First-principles data

We ran PBEsol on the (100) surface of NiCu (space group C2/m) (6.2 Å film) and found that its E_surf is 2.33 J/m2. When an ordered In₀.₅Ga₀.₅P₀.₅As₀.₅(11-20) slab (space group R3m) (8.3 Å slab) is calculated with HSE06, the ionization potential is 5.49 eV. When an In substitutional on Al (InAl) in ordered Ga₁.₅Al₀.₅O₃ (space group R3) (substitution level 1/4) is calculated with PBEsol, the a is 4.998 Å, the c-axis lattice parameter is 13.46 Å, the avg. dopant–NN distance (6 neighbors) is 2.127 Å and the ΔV/V (per-atom volumes) is 2.933 %. We ran PBEsol on the (0001) surface of Sc2O3 (space group R-3c) (4.8 Å film) and found that its E_vac − E_CBM is 0.98 eV. Experiment gives undoped Si (diamond, Fd-3m) a band gap of 1.11 eV (298 K). We ran PBE on Al at a substitutional site (AlSi) in Si (dopant: Al, 1.85%) and found that its theoretical max. energy gap near E_F is 0.519 eV and its theoretical energy gap between occupied and unoccupied states is 0.000 eV. When an O substitutional on N (ON) in B3 HfN (substitution level 1/16) is calculated with MACE-MPA-0 (machine-learned potential), the substitution energy is -2.35 eV. When a Sb substitutional on Si (SbSi) in ordered MgSn₀.₅Si₀.₅O₃ (space group R3) (substitution level 1/4) is calculated with r2SCAN, the a is 5.112 Å, the c-axis lattice parameter is 13.83 Å, the avg. dopant–NN distance (6 neighbors) is 2.103 Å and the ΔV/V (per-atom volumes) is 4.876 %. We ran PBEsol on Li₂AlBS₄ (space group I-4) and found that its formation energy is -1.04 eV per atom.